Relaxed structures from a DFT study of interstitial B at the 90° Shockley partial in C (Fd-3m)

They can include metastable forms and reference structures, such as a clean host or a free molecule. Learned potentials proposed many of the starting structures, and made any amorphous part.

The defect in the dipole's cell (BC576, charge -1), relaxed in r2SCAN:
577
Lattice="12.3639 -12.4029 0.0097 13.8274 12.4029 -0.0127 0 0 10.0687" pbc="T T T"
C 12.926 -10.568 0.019
C 14.337 -10.039 0.018
C 9.924 -8.508 0.013
C 14.277 -8.497 0.013
C 11.369 -7.986 0.012
C 15.698 -7.968 0.007
C 6.927 -6.455 0.011
C 11.342 -6.435 0.01
C 15.681 -6.447 0.005
C 8.4 -5.917 0.004
C 12.797 -5.926 0.009
C 12.814 -4.381 0.009
C 14.275 -3.881 0.006
C 5.4 -3.848 0.005
C 9.896 -3.838 0.007
C 9.957 -2.285 0.01
C 14.343 -2.337 0.007
C 15.812 -1.854 0.003
C 2.356 -1.815 0.018
C 11.473 -1.789 0.01
C 16.011 -0.314 0.005
C 2.195 -0.248 0.036
C 11.626 -0.244 0.02
C 17.645 0.145 0.006
C 0.707 0.266 0.021
C 4.98 0.315 0.047
C 13.114 0.257 0.011
C 17.761 1.7 0.018
C 13.259 1.803 0.011
C 22.39 1.798 0.006
C 4.834 1.889 0.007
C 8.998 1.93 0.017
C 19.338 2.224 0.029
C 14.755 2.305 0.012
C 23.821 2.344 0.001
C 10.431 2.379 0.006
C 19.293 3.811 0.009
C 10.487 3.904 0.001
C 14.825 3.852 0.008
C 11.934 4.398 0.002
C 16.314 4.352 0.011
C 20.777 4.367 0.005
C 11.953 5.932 -0.001
C 16.324 5.915 0.006
C 13.399 6.443 0
C 17.793 6.439 0.006
C 13.378 7.986 -0.002
C 17.767 8.007 0
C 10.487 8.482 -0.009
C 14.817 8.506 -0.001
C 14.751 10.054 0
C 11.838 10.56 -0.01
C 8.774 0.448 0.174
C 7.273 0.458 0.843
C 6.947 1.944 1.138
C 17.836 -6.448 1.249
C 7.662 -3.81 1.235
C 20.692 -2.475 1.238
C 7.672 -2.231 1.205
B 20.464 0.197 1.218
C 8.327 2.476 1.246
C 5.48 4.453 1.227
C 10.758 -10.575 1.275
C 12.18 -10.047 1.276
C 12.112 -8.501 1.273
C 16.424 -8.475 1.26
C 9.173 -7.991 1.273
C 13.544 -7.984 1.271
C 9.144 -6.431 1.267
C 13.521 -6.445 1.268
C 19.28 -5.962 1.254
C 6.184 -5.936 1.271
C 10.609 -5.914 1.27
C 14.96 -5.938 1.265
C 19.279 -4.466 1.257
C 10.619 -4.359 1.269
C 14.975 -4.411 1.265
C 6.17 -4.346 1.261
C 20.715 -3.968 1.251
C 12.099 -3.859 1.269
C 16.414 -3.928 1.262
C 16.458 -2.409 1.262
C 3.127 -2.322 1.276
C 12.166 -2.314 1.271
C 17.877 -1.982 1.274
C 22.076 -1.879 1.259
C 4.587 -1.762 1.284
C 13.652 -1.814 1.267
C 9.261 -1.738 1.251
C 13.793 -0.269 1.263
C 21.966 -0.323 1.263
C 4.436 -0.201 1.345
C 9.514 -0.188 1.312
C 15.292 0.226 1.255
C 2.892 0.291 1.306
C 10.971 0.283 1.285
C 24.742 0.257 1.261
C 11.102 1.833 1.269
C 15.461 1.77 1.262
C 20.138 1.764 1.281
C 2.714 1.853 1.27
C 17.011 2.249 1.267
C 12.569 2.329 1.267
C 21.602 2.319 1.27
C 4.101 2.4 1.259
C 17.051 3.817 1.266
C 12.639 3.872 1.262
C 21.545 3.869 1.265
C 8.347 3.961 1.253
C 18.549 4.326 1.272
C 9.784 4.43 1.257
C 14.108 4.377 1.263
C 9.796 5.942 1.255
C 14.126 5.924 1.26
C 18.541 5.918 1.264
C 11.232 6.449 1.255
C 15.588 6.437 1.26
C 11.214 7.98 1.252
C 15.564 7.993 1.259
C 12.64 8.501 1.254
C 17.019 8.526 1.259
C 12.579 10.045 1.251
C 13.995 10.571 1.255
C 13.853 12.143 1.259
C 18.111 -0.508 1.398
C 19.532 -0.546 2.119
C 7.37 -0.158 2.317
C 19.931 -1.989 2.429
C 6.206 2.468 2.434
C 12.93 -10.566 2.536
C 14.339 -10.036 2.536
C 9.926 -8.506 2.533
C 14.277 -8.497 2.53
C 11.37 -7.985 2.532
C 15.699 -7.975 2.525
C 6.926 -6.456 2.531
C 15.68 -6.453 2.523
C 11.343 -6.435 2.529
C 17.114 -5.953 2.515
C 8.398 -5.913 2.524
C 12.797 -5.926 2.528
C 17.118 -4.451 2.52
C 12.813 -4.383 2.527
C 8.396 -4.334 2.514
C 18.554 -3.99 2.525
C 14.272 -3.884 2.526
C 5.432 -3.818 2.524
C 9.89 -3.831 2.528
C 18.554 -2.522 2.517
C 22.803 -2.382 2.512
C 9.94 -2.275 2.533
C 14.336 -2.342 2.527
C 5.388 -2.221 2.516
C 15.791 -1.858 2.524
C 2.349 -1.817 2.53
C 11.465 -1.785 2.534
C 7.019 -1.697 2.452
C 15.913 -0.305 2.523
C 24.074 -0.269 2.527
C 2.19 -0.247 2.541
C 11.617 -0.242 2.548
C 17.358 0.137 2.538
C 22.591 0.233 2.512
C 0.714 0.266 2.527
C 13.111 0.259 2.535
C 17.687 1.695 2.533
C 13.258 1.804 2.525
C 22.387 1.804 2.524
C 4.809 1.94 2.526
C 8.967 1.88 2.515
C 14.755 2.305 2.521
C 23.824 2.345 2.524
C 10.417 2.356 2.523
C 19.292 3.799 2.542
C 10.478 3.895 2.517
C 14.825 3.853 2.519
C 6.202 3.964 2.469
C 11.93 4.392 2.518
C 16.316 4.354 2.52
C 20.78 4.365 2.526
C 7.632 4.455 2.503
C 11.95 5.929 2.514
C 16.326 5.918 2.517
C 7.635 5.955 2.51
C 9.075 6.449 2.513
C 13.398 6.44 2.515
C 17.801 6.444 2.519
C 9.065 7.963 2.51
C 13.376 7.984 2.513
C 17.778 8.023 2.515
C 10.487 8.487 2.51
C 14.815 8.504 2.514
C 14.748 10.052 2.514
C 11.841 10.561 2.509
C 8.821 0.319 2.554
C 19.344 2.195 2.553
C 5.03 0.444 2.699
C 19.338 -0.151 3.442
C 6.52 0.453 3.377
C 6.85 1.932 3.67
C 5.484 4.451 3.749
C 10.76 -10.579 3.795
C 12.182 -10.048 3.796
C 12.112 -8.502 3.792
C 16.423 -8.468 3.788
C 9.173 -7.991 3.793
C 13.545 -7.984 3.79
C 9.143 -6.432 3.786
C 13.522 -6.444 3.787
C 17.84 -6.444 3.77
C 19.283 -5.951 3.779
C 6.181 -5.937 3.787
C 10.608 -5.915 3.787
C 14.962 -5.936 3.784
C 10.619 -4.361 3.786
C 14.977 -4.407 3.785
C 19.281 -4.449 3.783
C 6.168 -4.349 3.781
C 12.099 -3.86 3.786
C 16.419 -3.92 3.782
C 20.704 -3.924 3.775
C 7.656 -3.812 3.772
C 16.466 -2.4 3.787
C 20.68 -2.387 3.766
C 3.117 -2.332 3.782
C 12.166 -2.316 3.788
C 7.664 -2.228 3.753
C 17.894 -1.948 3.791
C 22.071 -1.868 3.758
C 4.555 -1.763 3.78
C 13.649 -1.814 3.786
C 9.221 -1.738 3.811
C 17.988 -0.426 3.793
C 13.783 -0.265 3.791
C 21.935 -0.304 3.758
C 4.287 -0.193 3.842
C 15.256 0.231 3.785
C 2.843 0.285 3.809
C 10.921 0.29 3.82
C 24.764 0.253 3.776
C 11.093 1.834 3.788
C 15.441 1.779 3.782
C 2.71 1.857 3.788
C 12.566 2.328 3.782
C 16.975 2.271 3.777
C 21.623 2.328 3.806
C 4.102 2.416 3.787
C 8.292 2.395 3.756
C 17.037 3.83 3.778
C 8.33 3.924 3.762
C 12.638 3.872 3.778
C 21.546 3.872 3.788
C 18.537 4.338 3.785
C 9.775 4.413 3.771
C 14.107 4.376 3.777
C 9.789 5.935 3.769
C 14.126 5.923 3.775
C 18.536 5.922 3.779
C 11.231 6.441 3.769
C 15.587 6.435 3.775
C 11.215 7.97 3.765
C 15.562 7.989 3.773
C 12.642 8.496 3.769
C 17.014 8.521 3.773
C 12.584 10.039 3.767
C 14.002 10.569 3.772
C 13.871 12.142 3.775
C 9.368 -0.193 3.859
C 20.178 1.775 3.887
C 20.489 0.251 4.144
C 6.428 -0.178 4.831
C 14.28 -8.494 5.048
C 15.701 -7.964 5.043
C 6.922 -6.457 5.049
C 11.34 -6.437 5.047
C 15.685 -6.44 5.041
C 8.396 -5.92 5.041
C 12.796 -5.926 5.046
C 17.126 -5.935 5.033
C 12.812 -4.382 5.045
C 17.138 -4.417 5.038
C 8.399 -4.345 5.03
C 14.273 -3.879 5.044
C 18.587 -3.93 5.044
C 5.399 -3.848 5.039
C 9.894 -3.839 5.042
C 22.81 -2.41 5.021
C 5.34 -2.292 5.029
C 9.955 -2.286 5.045
C 14.337 -2.337 5.045
C 11.47 -1.789 5.045
C 15.798 -1.846 5.042
C 6.794 -1.723 4.964
C 15.93 -0.293 5.042
C 24.089 -0.282 5.023
C 17.419 0.183 5.033
C 22.638 0.196 5.001
C 13.103 0.259 5.047
C 17.671 1.735 5.027
C 13.253 1.805 5.043
C 4.835 1.89 5.041
C 14.745 2.31 5.041
C 23.822 2.336 5.049
C 6.208 2.448 4.966
C 10.432 2.379 5.039
C 10.487 3.905 5.034
C 14.82 3.856 5.039
C 6.199 3.953 4.997
C 7.632 4.443 5.017
C 11.934 4.398 5.035
C 16.308 4.357 5.039
C 20.764 4.361 5.043
C 7.636 5.946 5.021
C 11.953 5.931 5.031
C 16.321 5.917 5.036
C 9.074 6.446 5.024
C 13.4 6.441 5.033
C 17.791 6.44 5.037
C 9.063 7.963 5.025
C 13.379 7.983 5.03
C 17.766 8.007 5.032
C 10.491 8.474 5.017
C 14.818 8.504 5.032
C 14.753 10.051 5.033
C 11.846 10.548 5.02
C 12.931 -10.567 5.056
C 14.34 -10.037 5.055
C 9.919 -8.515 5.052
C 11.367 -7.988 5.051
C 18.617 -2.4 5.055
C 20.063 -1.907 5.106
C 2.358 -1.816 5.052
C 2.199 -0.248 5.072
C 11.622 -0.243 5.056
C 0.717 0.265 5.058
C 4.981 0.315 5.082
C 22.386 1.775 5.052
C 8.999 1.93 5.051
C 19.263 2.25 5.072
C 19.267 3.822 5.052
C 8.775 0.448 5.208
C 20.432 -0.417 5.499
C 7.274 0.458 5.877
C 7.671 -2.231 6.24
C 21.905 -0.436 6.16
C 6.947 1.943 6.172
C 10.759 -10.582 6.31
C 12.182 -10.05 6.312
C 12.112 -8.503 6.308
C 16.426 -8.474 6.295
C 9.153 -8.02 6.308
C 13.546 -7.983 6.306
C 9.13 -6.445 6.302
C 13.523 -6.442 6.303
C 17.839 -6.445 6.283
C 19.282 -5.961 6.288
C 6.18 -5.934 6.306
C 10.602 -5.923 6.305
C 14.966 -5.93 6.3
C 19.284 -4.463 6.294
C 10.615 -4.363 6.304
C 14.983 -4.397 6.299
C 6.168 -4.345 6.295
C 20.715 -3.969 6.315
C 12.096 -3.861 6.304
C 16.432 -3.902 6.296
C 7.66 -3.811 6.27
C 20.711 -2.476 6.336
C 16.485 -2.367 6.296
C 3.127 -2.323 6.311
C 12.162 -2.314 6.307
C 17.931 -1.89 6.298
C 22.111 -1.941 6.288
C 4.587 -1.762 6.319
C 13.647 -1.812 6.305
C 9.26 -1.738 6.286
C 13.778 -0.264 6.307
C 18.049 -0.328 6.276
C 9.514 -0.188 6.348
C 15.259 0.236 6.301
C 24.745 0.248 6.29
C 2.894 0.291 6.342
C 10.97 0.284 6.322
C 11.103 1.833 6.305
C 15.44 1.782 6.302
C 2.716 1.853 6.305
C 21.548 2.225 6.308
C 12.568 2.33 6.304
C 16.974 2.278 6.303
C 4.102 2.401 6.294
C 8.328 2.475 6.28
C 17.033 3.834 6.302
C 21.499 3.825 6.299
C 12.639 3.873 6.297
C 8.348 3.96 6.286
C 18.53 4.346 6.309
C 9.785 4.429 6.288
C 14.107 4.377 6.298
C 5.481 4.454 6.262
C 9.797 5.941 6.287
C 14.126 5.924 6.295
C 18.533 5.926 6.299
C 11.234 6.445 6.288
C 15.587 6.437 6.295
C 11.217 7.972 6.285
C 15.564 7.992 6.293
C 12.643 8.495 6.287
C 17.018 8.525 6.293
C 12.583 10.036 6.284
C 13.998 10.567 6.289
C 13.856 12.139 6.293
C 4.436 -0.201 6.38
C 19.891 1.709 6.364
C 19.509 0.162 6.468
C 7.37 -0.158 7.352
C 17.118 -5.947 7.546
C 17.127 -4.438 7.549
C 8.394 -4.336 7.547
C 18.565 -3.974 7.544
C 18.578 -2.49 7.549
C 7.018 -1.697 7.487
C 24.044 -0.286 7.525
C 17.394 0.177 7.534
C 22.525 0.202 7.496
C 22.356 1.768 7.54
C 8.967 1.879 7.55
C 23.809 2.328 7.547
C 6.207 2.467 7.468
C 6.203 3.962 7.502
C 7.632 4.451 7.536
C 7.637 5.948 7.542
C 9.08 6.435 7.547
C 13.377 7.983 7.549
C 10.493 8.472 7.548
C 14.748 10.05 7.549
C 11.844 10.551 7.541
C 12.93 -10.568 7.569
C 14.339 -10.037 7.57
C 9.913 -8.522 7.563
C 14.278 -8.496 7.563
C 11.364 -7.992 7.563
C 15.7 -7.973 7.558
C 6.921 -6.459 7.563
C 11.339 -6.44 7.562
C 15.683 -6.448 7.555
C 8.393 -5.919 7.557
C 12.796 -5.927 7.561
C 12.813 -4.382 7.56
C 14.276 -3.878 7.558
C 5.431 -3.817 7.559
C 9.888 -3.834 7.562
C 22.816 -2.401 7.555
C 9.939 -2.276 7.567
C 14.341 -2.336 7.559
C 5.388 -2.22 7.551
C 19.964 -1.96 7.607
C 2.348 -1.818 7.565
C 11.464 -1.785 7.571
C 15.802 -1.842 7.555
C 15.933 -0.291 7.556
C 2.188 -0.248 7.576
C 11.617 -0.242 7.588
C 0.711 0.264 7.562
C 8.821 0.319 7.589
C 13.113 0.26 7.578
C 17.661 1.732 7.583
C 13.259 1.805 7.567
C 4.81 1.939 7.56
C 19.256 2.246 7.609
C 14.754 2.308 7.566
C 10.417 2.356 7.558
C 19.266 3.821 7.582
C 10.479 3.893 7.551
C 14.824 3.855 7.561
C 11.931 4.392 7.554
C 16.311 4.357 7.563
C 20.761 4.355 7.56
C 11.951 5.928 7.55
C 16.324 5.921 7.557
C 13.398 6.439 7.552
C 17.797 6.449 7.556
C 9.072 7.938 7.551
C 17.776 8.025 7.551
C 14.815 8.503 7.55
C 5.03 0.443 7.733
C 19.648 -0.468 7.83
C 6.52 0.452 8.411
C 18.146 -0.469 8.658
C 6.85 1.931 8.704
C 10.75 -10.581 8.82
C 12.177 -10.051 8.824
C 12.11 -8.504 8.823
C 16.422 -8.47 8.821
C 9.166 -8.001 8.821
C 13.544 -7.985 8.821
C 9.139 -6.437 8.816
C 13.521 -6.444 8.819
C 17.839 -6.449 8.801
C 19.28 -5.959 8.808
C 6.181 -5.935 8.821
C 10.607 -5.918 8.819
C 14.963 -5.935 8.815
C 19.28 -4.462 8.809
C 10.619 -4.362 8.818
C 14.979 -4.405 8.815
C 6.169 -4.349 8.815
C 20.716 -3.969 8.812
C 12.1 -3.86 8.819
C 16.423 -3.917 8.809
C 7.656 -3.811 8.805
C 20.691 -2.47 8.817
C 16.473 -2.391 8.808
C 3.116 -2.332 8.817
C 12.169 -2.315 8.822
C 7.664 -2.228 8.787
C 17.906 -1.953 8.788
C 22.071 -1.884 8.802
C 4.555 -1.763 8.815
C 13.656 -1.812 8.82
C 9.221 -1.738 8.845
C 13.803 -0.267 8.831
C 21.936 -0.311 8.778
C 15.303 0.231 8.83
C 20.476 0.166 8.824
C 2.841 0.285 8.843
C 24.731 0.253 8.8
C 20.138 1.729 8.84
C 11.094 1.834 8.824
C 15.458 1.776 8.832
C 2.709 1.856 8.822
C 12.567 2.328 8.82
C 16.99 2.261 8.838
C 21.598 2.301 8.816
C 4.101 2.415 8.82
C 8.292 2.394 8.791
C 17.042 3.827 8.828
C 8.33 3.922 8.796
C 12.638 3.872 8.815
C 21.534 3.857 8.813
C 18.537 4.348 8.829
C 5.483 4.448 8.782
C 9.777 4.408 8.806
C 14.107 4.376 8.816
C 9.793 5.926 8.805
C 14.126 5.923 8.812
C 18.535 5.926 8.818
C 11.232 6.44 8.808
C 15.587 6.436 8.814
C 11.216 7.97 8.806
C 15.562 7.99 8.81
C 12.642 8.497 8.806
C 17.014 8.521 8.809
C 12.582 10.043 8.804
C 13.999 10.57 8.807
C 13.856 12.14 8.803
C 4.286 -0.194 8.876
C 9.367 -0.192 8.894
C 10.921 0.29 8.856
C 6.428 -0.178 9.866
C 6.794 -1.724 9.998
C 20.068 -0.478 10.026
C 6.207 2.448 10
C 6.197 3.952 10.031
C 17.118 -5.945 10.064
C 17.126 -4.436 10.067
C 8.401 -4.343 10.063
C 18.567 -3.958 10.067
C 18.579 -2.457 10.065
C 22.801 -2.384 10.067
C 5.34 -2.293 10.064
C 20.002 -1.955 10.053
C 24.069 -0.27 10.061
C 22.607 0.226 10.061
C 7.631 4.442 10.051
C 7.635 5.943 10.054
C 9.078 6.434 10.06
C 9.069 7.94 10.058
